Computed values

Hartree-Fock run on NbFeO4 (space group Pnc2, No. 30), with the lattice vectors of ScNbO4 finished: largest single-site spin moment (m_max) = 4.657 Bohr magnetons